Computed values

r²SCAN gives orthorhombic Ir1 Mn1 Rh4 [Cmmm, orthorhombic] a magnetic moment at the Mn site of 3.54 μB and a magnetic moment at the Ir site of -0.19 μB.
r²SCAN gives monoclinic Cs1 Mg1 Pb1 Rb1 [P2_1/m, monoclinic] an electron effective mass mn* (density of states) of 0.14 m₀, a CB effective density of states at 300 K of 1.3e+18 per cm³, a spacing of the two lowest CBs of 0.14 eV, a hole effective mass of 2.2 m₀, a valence-band density-of-states effective mass of 5.4 m₀ and a NV (300 K) of 3.2e+20 per cm³.
r²SCAN predicts that monoclinic Ag3 In2 La1 [C2/m, monoclinic] has a cell volume per atom of 22.6 Å³ per atom.
r²SCAN+SOC predicts that triclinic C17H13AgClN3O4S [P-1, triclinic] has a spin-splitting energy ΔE (VB) of 0.00 meV, a valence-band spin-splitting strength αv of 0.00 eV Å, a conduction-band spin splitting of 0.00 meV and a CB spin-splitting coefficient α of 0.00 eV Å.
r²SCAN+U predicts that monoclinic Cs3 Fe1 O3 [P2_1/c, monoclinic] has a bulk modulus divided by modulus of rigidity of 2.44, a speed of sound (longitudinal) of 2.93 km/s, a transverse speed of sound of 1.51 km/s, an average speed of sound of 1.69 km/s, a Debye temperature of 175 K and a theoretical minimum κL of 0.40 W/mK.
r²SCAN gives Pu2Rh3As [R-3m] a Pu 6d PDOS at EF (states/eV/Pu atom) of 0.44, a Pu 5f PDOS at EF (states/eV/Pu atom) of 1.45, a Rh 4d PDOS at EF (states/eV/Rh atom) of 0.29, an As 4s PDOS at EF (states/eV/As atom) of 0.053 and an As 4p PDOS at EF (states/eV/As atom) of 0.12.
r²SCAN predicts that Ca3Au4In7 [C2/m] has an elastic stiffness constant C11 of 102 GPa, an elastic stiffness constant C12 of 46.0 GPa, an elastic stiffness constant C13 of 47.6 GPa, an elastic stiffness constant C22 of 104 GPa, an elastic stiffness constant C23 of 55.6 GPa and an elastic stiffness constant C33 of 93.8 GPa.
r²SCAN+U shifted to the HSE06 gap gives orthorhombic Mn1 Ni1 O9 P2 Zn1 [Pnma, orthorhombic] a refractive index at 589 nm for light polarized along a of 1.94, a refractive index for 589 nm light polarised parallel to the b-axis of 1.92 and a refractive index along the c axis at 589 nm of 1.92.